First-principles data

[r2SCAN with HSE06 band edges] CsSbF₄ (Pbam), Sb-on-Cs antisite, site 4g at 0.09 0.12 0 (remark: From another starting structure this defect rearranged the whole cell, so a lower form exists, its energies are upper limits, and its levels may be wrong): (3+/2+) level relative to the valence band maximum = 0.51 eV, (3+/2+) level's depth below the conduction band minimum = 5.33 eV, (-/4-) level relative to the valence band maximum = 3.93 eV, (-/4-) level's depth below the conduction band minimum = 1.91 eV
[r2SCAN with HSE06 band edges] olivine-type SnMg₂S₄, Al-for-Sn substitution: (0/-) level relative to the valence band maximum = 0.76 eV, (0/-) level's depth below the conduction band minimum = 2.48 eV
[r2SCAN with HSE06 band edges] Rh₂O₃(II), interstitial O: (2+/0) level relative to the valence band maximum = 0.77 eV, (2+/0) level's depth below the conduction band minimum = 1.77 eV, (0/2-) level relative to the valence band maximum = 2.36 eV, (0/2-) level's depth below the conduction band minimum = 0.18 eV
[r2SCAN with HSE06 band edges] InBi₂AgS₅ (Cmc2₁), In-on-Bi antisite, site 4a at 0 0.35 0.28 (remark: further charges may be stable): (0/-) level relative to the valence band maximum = 1.04 eV, (0/-) level's depth below the conduction band minimum = 0.82 eV, (-/2-) level relative to the valence band maximum = 1.13 eV, (-/2-) level's depth below the conduction band minimum = 0.73 eV
[r2SCAN+rVV10 with HSE06 band edges] HfBa₂Se₂S₂ (I4/mmm), Hf-on-Ba antisite (remark: further charges may be stable): (2+/+) level relative to the valence band maximum = 1.38 eV, (2+/+) level's depth below the conduction band minimum = 0.02 eV, (+/0) level relative to the valence band maximum = 1.40 eV, (+/0) level's depth below the conduction band minimum = 0.01 eV
[HSE06] monoclinic HfO₂ (P2₁/c), Ca-for-Hf substitution paired with an Al-for-Hf substitution (remark: the host may rearrange around Al_Hf–Ca_Hf(0); the host may rearrange around Al_Hf–Ca_Hf(-1)): (0/-) level relative to the valence band maximum = 0.68 eV, (0/-) level's depth below the conduction band minimum = 5.01 eV
[HSE06] ordered MgSn₀.₅Si₀.₅As₂ (I4̄), Mg-on-Sn antisite (remark: further charges may be stable): (-/2-) level relative to the valence band maximum = 0.69 eV, (-/2-) level's depth below the conduction band minimum = 1.20 eV
[r2SCAN with HSE06 band edges] schafarzikite-type MgSb₂O₄, O vacancy, site 8h at 0.13 0.4 0 (remark: further charges may be stable): (2+/+) level relative to the valence band maximum = 1.90 eV, (2+/+) level's depth below the conduction band minimum = 1.52 eV, (+/0) level relative to the valence band maximum = 1.90 eV, (+/0) level's depth below the conduction band minimum = 1.52 eV
[r2SCAN+rVV10 with HSE06 band edges] zinc-blende InP (F4̄3m), interstitial P: (3+/2+) level relative to the valence band maximum = 0.06 eV, (3+/2+) level's depth below the conduction band minimum = 1.36 eV, (2+/+) level relative to the valence band maximum = 0.23 eV, (2+/+) level's depth below the conduction band minimum = 1.19 eV, (+/0) level relative to the valence band maximum = 0.71 eV, (+/0) level's depth below the conduction band minimum = 0.71 eV
[r2SCAN with HSE06 band edges] antifluorite Mg₂Si, H at an interstitial site (remark: further charges may be stable): (+/-) level relative to the valence band maximum = 0.52 eV, (+/-) level's depth below the conduction band minimum = 0.05 eV
[HSE06] beta-Ga₂O₃ (C2/m), O vacancy paired with a Ti-for-Ga substitution: (3+/+) level relative to the valence band maximum = 2.58 eV, (3+/+) level's depth below the conduction band minimum = 1.61 eV, (+/0) level relative to the valence band maximum = 3.32 eV, (+/0) level's depth below the conduction band minimum = 0.86 eV
[r2SCAN with HSE06 band edges] WLa₆O₁₂ (R3̄), interstitial O: (2+/0) level relative to the valence band maximum = 0.96 eV, (2+/0) level's depth below the conduction band minimum = 3.61 eV, (0/2-) level relative to the valence band maximum = 1.84 eV, (0/2-) level's depth below the conduction band minimum = 2.73 eV